Calculated properties

Formula  Symmetry  Method  Unscreened plasma energy of free electrons [eV]  Least unscreened plasma energy over polarisations [eV]  Lowest plasmon [eV]  Width of clear window above plasmon [eV]  Sunlight absorbed by an opaque piece [%]  Daylight through a 10 nm film [%]
Ba3Bi2O  Cmcm  r2SCAN+rVV10  3.64  0.20  2.13  0.00  58  61